Computed values

| Compound | Symmetry | Case | Method | Remark | Result |
|---|---|---|---|---|---|
| Si | P2$_1$/m | (010) slab, slab thickness 3.8 Å, H-passivated | DFT-PBEsol | - | EA 2.7 eV |
| Ag$_3$AsSe$_4$ | Pmn2$_1$ | (100) slab, t$_{film}$ = 15.9 Å | DFT-HSE06 | - | surface energy γ 0.2 J/m^2 |
| ZrTiC$_2$ | R$\bar{3}$m | (11$\bar{2}$0) slab, t$_{film}$ = 8.0 Å | DFT-PBEsol | - | work function 3.7 eV |
| Na$_3$Ca$_3$AlSb$_4$ | P6$_3$mc | Sc$_{\mathrm{Ca}}$ center, 1 in every 12 substituted | DFT (LDA) | doubtful | net magnetic moment of the simulation cell (spin only) 0.499 Bohr magnetons; maximum spin magnetic moment on a single atom 0.192 Bohr magnetons |
| SrCa$_4$MgO$_6$ | C2/m | - | SevenNet-l3i5+D3(BJ) (machine-learned potential) | - | volume per atom 14 Å³ per atom |
| TaVCo | Ima2 | - | WC | - | electronic density of states near the Fermi level (within about 0.4 eV) 1.127 states/eV per atom |
| BaAg$_2$Sn$_2$ | I4/mmm | (100) slab, t$_{film}$ = 9.6 Å | PBEsol+D3(BJ) | - | work function 3.7 eV |
| InGa$_4$As$_2$Sb$_3$ | R3m | P$_{\mathrm{Sb}}$ center (site 3 of 3), 1 in every 9 substituted | DFT-HSE06 | - | electronic density of states near the Fermi level (within about 0.4 eV) 0.018 states/eV per atom |